crystal; symmetry; system; theory; remark; result
AlMo3; Pm-3n, #223; unsupported nanowire of diameter 0.42 nm with its axis along [111], made, 8 atoms per repeat, as Al2Mo6; r²SCAN; "not checked against measurements; partly reconstructed from the ideal cut; magnetic here, unlike the bulk, perhaps spuriously"; "energy per atom relative to the bulk crystal at 0 K 2.579 eV per atom; (E − E_bulk)/A at 0 K (A the nominal surface area) 2.89 J m-2"
Nb; Im-3m, #229; unsupported nanowire of diameter 0.83 nm with its axis along [110], made, 14 atoms per repeat; PBEsol on rescaled r2SCAN geometries; not checked against measurements; "energy per atom relative to the bulk crystal at 0 K 1.397 eV per atom; (E − E_bulk)/A at 0 K (A the nominal surface area) 2.60 J m-2"
Ta; Im-3m, #229; freestanding 3.98-nm-thick (110)-oriented thin film, 17 atomic layers; RPBE on rescaled r2SCAN geometries; not checked against measurements; "energy per atom relative to the bulk crystal at 0 K 0.128 eV per atom; (E − E_bulk)/A at 0 K (A the nominal surface area) 2.22 J m-2"
NTa; P-6m2, #187; unsupported nanowire of diameter 0.87 nm with its axis along [0001], made, 16 atoms per repeat, as Ta8N8; r²SCAN; "not checked against measurements; magnetic here, unlike the bulk, perhaps spuriously"; "energy per atom relative to the bulk crystal at 0 K 0.877 eV per atom; (E − E_bulk)/A at 0 K (A the nominal surface area) 2.84 J m-2"
IrAl; Pm-3m; free-standing 0.64 nm thick (110) film, 3 atomic layers; RPBE on rescaled r2SCAN geometries; not checked against measurements; "energy per atom relative to the bulk crystal at 0 K 0.488 eV per atom; (E − E_bulk)/A at 0 K (A the nominal surface area) 1.81 J m-2"
Ru; P63/mmc, #194; unsupported nanowire of diameter 1.21 nm with its axis along [2-1-10], made, 23 atoms per repeat; r²SCAN; "not checked against measurements; magnetic here, unlike the bulk, perhaps spuriously"; "energy per atom relative to the bulk crystal at 0 K 0.911 eV per atom; (E − E_bulk)/A at 0 K (A the nominal surface area) 3.26 J m-2"
Al; Fm-3m, #225; unsupported nanowire of diameter 1.51 nm with its axis along [100], made, 45 atoms per repeat; RPBE on rescaled r2SCAN geometries; not checked against measurements; "energy per atom relative to the bulk crystal at 0 K 0.255 eV per atom; (E − E_bulk)/A at 0 K (A the nominal surface area) 0.94 J m-2"
Co; P63/mmc, #194; freestanding 1.06-nm-thick (10-10)-oriented thin film, 10 atomic layers, both faces Co-terminated and cut 0.71 Å above the next layer; GGA-PBEsol; not checked against measurements; "energy per atom relative to the bulk crystal at 0 K 0.326 eV per atom; (E − E_bulk)/A at 0 K (A the nominal surface area) 2.69 J m-2"
Mo; Im-3m, #229; unsupported nanowire of diameter 0.75 nm with its axis along [100], made, 9 atoms per repeat; PBEsol on rescaled r2SCAN geometries; not checked against measurements; "energy per atom relative to the bulk crystal at 0 K 1.679 eV per atom; (E − E_bulk)/A at 0 K (A the nominal surface area) 3.29 J m-2"
PtAl; P213; free-standing 1.03 nm thick (110) film, 18 atomic layers, both faces Al-terminated and cut 0.65 Å above the next Al/Pt layer; PBEsol on rescaled r2SCAN geometries; not checked against measurements; "energy per atom relative to the bulk crystal at 0 K 0.346 eV per atom; (E − E_bulk)/A at 0 K (A the nominal surface area) 1.98 J m-2"
RhSi; P213, #198; freestanding 0.54-nm-thick (111)-oriented thin film, 8 atomic layers, unlike faces with the top one Rh-terminated and cut 0.81 Å above the next Si layer; PBEsol on rescaled r2SCAN geometries; not checked against measurements; "energy per atom relative to the bulk crystal at 0 K 0.637 eV per atom; (E − E_bulk)/A at 0 K (A the nominal surface area) 2.16 J m-2"
Ag; Fm-3m, #225; freestanding 1.16-nm-thick (110)-oriented thin film, 8 atomic layers; PBEsol on rescaled r2SCAN geometries; not checked against measurements; "energy per atom relative to the bulk crystal at 0 K 0.215 eV per atom; (E − E_bulk)/A at 0 K (A the nominal surface area) 1.19 J m-2"
TiAl; P4/mmm; free-standing 0.42 nm thick (110) film, indices of the four-atom cell, 3 atomic layers, both faces Al-terminated; PBEsol on rescaled r2SCAN geometries; not checked against measurements; "formation energy per atom relative to the bulk compound at 0 K (chemical potential of excess atoms taken from aluminum metal) 0.665 eV per atom; 0 K surface excess energy per nominal area with a metallic Al reservoir for off-stoichiometric atoms 1.42 J m-2"
Ir; Fm-3m, #225; unsupported nanowire of diameter 1.22 nm with its axis along [111], made, 55 atoms per repeat; RPBE on rescaled r2SCAN geometries; not checked against measurements; "energy per atom relative to the bulk crystal at 0 K 0.802 eV per atom; (E − E_bulk)/A at 0 K (A the nominal surface area) 2.70 J m-2"
AsNb; I41md, #109; freestanding 0.68-nm-thick (112)-oriented thin film, 6 atomic layers, unlike faces with the top one Nb-terminated; r²SCAN; "not checked against measurements; magnetic here, unlike the bulk, perhaps spuriously"; "energy per atom relative to the bulk crystal at 0 K 0.596 eV per atom; (E − E_bulk)/A at 0 K (A the nominal surface area) 1.83 J m-2"
Al2Cu; I4/mcm, #140; freestanding 3-nm-thick (101)-oriented thin film, 48 atomic layers, both faces Al-terminated and cut 0.34 Å above the next Cu layer; r²SCAN; not checked against measurements; "energy per atom relative to the bulk crystal at 0 K 0.073 eV per atom; (E − E_bulk)/A at 0 K (A the nominal surface area) 1.22 J m-2"
RuSi; Pm-3m, #221; freestanding 0.62-nm-thick (110)-oriented thin film, 3 atomic layers; r²SCAN; not checked against measurements; "energy per atom relative to the bulk crystal at 0 K 0.446 eV per atom; (E − E_bulk)/A at 0 K (A the nominal surface area) 1.78 J m-2"
CoSi2; Fm-3m, #225; freestanding 1.23-nm-thick (111)-oriented thin film, 12 atomic layers, both faces Si-terminated and cut 0.77 Å above the next Co layer; r²SCAN; not checked against measurements; "energy per atom relative to the bulk crystal at 0 K 0.215 eV per atom; (E − E_bulk)/A at 0 K (A the nominal surface area) 1.69 J m-2"
Au; Fm-3m, #225; unsupported nanowire of diameter 0.55 nm with its axis along [110], made, 4 atoms per repeat; RPBE on rescaled r2SCAN geometries; not checked against measurements; "energy per atom relative to the bulk crystal at 0 K 0.565 eV per atom; (E − E_bulk)/A at 0 K (A the nominal surface area) 0.69 J m-2"
MoSi2; I4/mmm, #139; freestanding 1.36-nm-thick (110)-oriented thin film, 6 atomic layers; PBEsol on rescaled r2SCAN geometries; not checked against measurements; "energy per atom relative to the bulk crystal at 0 K 0.299 eV per atom; (E − E_bulk)/A at 0 K (A the nominal surface area) 2.45 J m-2"
TiSi2; Fddd; free-standing 2.34 nm thick (001) film, with a the shortest axis and c the longest, 11 atomic layers; RPBE on rescaled r2SCAN geometries; not checked against measurements; "energy per atom relative to the bulk crystal at 0 K 0.133 eV per atom; (E − E_bulk)/A at 0 K (A the nominal surface area) 1.75 J m-2"
AlCo; Pm-3m, #221; unsupported nanowire of diameter 0.85 nm with its axis along [110], made, 20 atoms per repeat, as Al10Co10; GGA-PBEsol; not checked against measurements; "energy per atom relative to the bulk crystal at 0 K 1.002 eV per atom; (E − E_bulk)/A at 0 K (A the nominal surface area) 3.02 J m-2"
Cu; Fm-3m, #225; freestanding 0.21-nm-thick (111)-oriented thin film, 1 atomic layer; r²SCAN; not checked against measurements; "energy per atom relative to the bulk crystal at 0 K 0.931 eV per atom; (E − E_bulk)/A at 0 K (A the nominal surface area) 1.35 J m-2"
TaSi2; P6222; free-standing 0.44 nm thick (0001) film, 2 atomic layers; RPBE on rescaled r2SCAN geometries; not checked against measurements; "energy per atom relative to the bulk crystal at 0 K 0.840 eV per atom; (E − E_bulk)/A at 0 K (A the nominal surface area) 2.00 J m-2"
Al3Sc; Pm-3m; free-standing 0.46 nm diameter [111] nanowire, 7 atoms per repeat, as Al5Sc2; PBEsol on rescaled r2SCAN geometries; "not checked against measurements; partly reconstructed from the ideal cut"; "formation energy per atom relative to the bulk compound at 0 K (chemical potential of excess atoms taken from scandium metal) 1.632 eV per atom; 0 K surface excess energy per nominal area with a metallic Sc reservoir for off-stoichiometric atoms 1.79 J m-2"
NiSi; Pnma, #62; freestanding 0.77-nm-thick (100)-oriented thin film, 12 atomic layers, both faces Si-terminated and cut 0.87 Å above the next Ni layer; r²SCAN; not checked against measurements; "energy per atom relative to the bulk crystal at 0 K 0.449 eV per atom; (E − E_bulk)/A at 0 K (A the nominal surface area) 2.32 J m-2"
CoSi; P213, #198; freestanding 1.27-nm-thick (111)-oriented thin film, 20 atomic layers, unlike faces with the top one Co-terminated and cut 0.71 Å above the next Si layer; RPBE on rescaled r2SCAN geometries; not checked against measurements; "energy per atom relative to the bulk crystal at 0 K 0.225 eV per atom; (E − E_bulk)/A at 0 K (A the nominal surface area) 2.10 J m-2"
MoP; P-6m2, #187; freestanding 0.49-nm-thick (11-20)-oriented thin film, 3 atomic layers; r²SCAN; not checked against measurements; "energy per atom relative to the bulk crystal at 0 K 0.870 eV per atom; (E − E_bulk)/A at 0 K (A the nominal surface area) 2.35 J m-2"
PTa; I41md, #109; unsupported nanowire of diameter 1.24 nm with its axis along [110], made, 36 atoms per repeat, as Ta18P18; RPBE on rescaled r2SCAN geometries; "not checked against measurements; partly reconstructed from the ideal cut"; "energy per atom relative to the bulk crystal at 0 K 0.542 eV per atom; (E − E_bulk)/A at 0 K (A the nominal surface area) 1.68 J m-2"
NTi; Fm-3m, #225; unsupported nanowire of diameter 0.63 nm with its axis along [111], made, 24 atoms per repeat, as Ti12N12; RPBE on rescaled r2SCAN geometries; not checked against measurements; "energy per atom relative to the bulk crystal at 0 K 0.965 eV per atom; (E − E_bulk)/A at 0 K (A the nominal surface area) 2.51 J m-2"
AlNi; Pm-3m, #221; freestanding 0.2-nm-thick (110)-oriented thin film, 1 atomic layer; RPBE on rescaled r2SCAN geometries; not checked against measurements; "energy per atom relative to the bulk crystal at 0 K 1.102 eV per atom; (E − E_bulk)/A at 0 K (A the nominal surface area) 1.47 J m-2"
AsTa; I41md, #109; unsupported nanowire of diameter 1.01 nm with its axis along [100], made, 16 atoms per repeat, as Ta8As8; RPBE on rescaled r2SCAN geometries; "not checked against measurements; partly reconstructed from the ideal cut"; "energy per atom relative to the bulk crystal at 0 K 0.643 eV per atom; (E − E_bulk)/A at 0 K (A the nominal surface area) 1.47 J m-2"